Calculated properties

ZrTaSi2 (P21/m); PET-OMat-S (machine-learned potential); formation energy from the elements -0.68 eV per atom
Pb3W2O9 (No. 167); SCAN (remark: doubtful: it includes the strain energy of another functional's geometry); formation energy from the elements -1.82 eV per atom
ordered NiGe0.5Si0.5 (No. 25); PET-OMat-S (machine-learned potential); formation energy from the elements -0.30 eV per atom
NbC (P63mc); GGA-PBEsol; formation energy from the elements 0.02 eV per atom; vs experimental value: NbC (Fm-3m): formation enthalpy = -138.9 kJ/mol (298 K)
Sc2B2SbP3 (No. 42); PET-OMat-S (machine-learned potential); formation energy from the elements -0.19 eV per atom
ordered SnS0.5Se1.5 (No. 164), P-3m1-type order, 12% pairs of dissimilar atoms; r²SCAN (remark: doubtful: it includes the strain energy of another functional's geometry); formation energy from the elements -0.45 eV per atom
Nb3W3C2N4 (No. 8); GGA-PBE; formation energy from the elements -0.54 eV per atom
Sn4C3Ge (No. 160); SevenNet-0 (machine-learned potential) (remark: doubtful: it includes the strain energy of another functional's geometry); formation energy from the elements 0.75 eV per atom
WTaTe4, 2D sheet; SevenNet-0 (machine-learned potential); formation energy from the elements -0.32 eV per atom
ZrWTi2Si4 (No. 25); r²SCAN; formation energy from the elements -0.35 eV per atom
CuPSe2 (No. 160); GGA-PBE; formation energy from the elements 0.02 eV per atom
B2NAs (No. 160); LDA (remark: doubtful: it includes the strain energy of another functional's geometry); formation energy from the elements 0.00 eV per atom
ZrMoN2 (No. 187); PET-OMat-S (machine-learned potential); formation energy from the elements -0.90 eV per atom
wurtzite GaP (P63mc); r²SCAN (remark: doubtful: it includes the strain energy of another functional's geometry); formation energy from the elements -0.48 eV per atom; vs experimental value: GaP (cubic, F-43m): formation enthalpy = -102.5 kJ/mol (298 K)
TlNaPb2I6 (No. 123); PET-MAD-S 1.6 (machine-learned potential); formation energy from the elements -0.85 eV per atom
ordered PdPtGe0.5Si1.5 (No. 6); GGA-PBEsol (remark: doubtful: it includes the strain energy of another functional's geometry); formation energy from the elements -0.64 eV per atom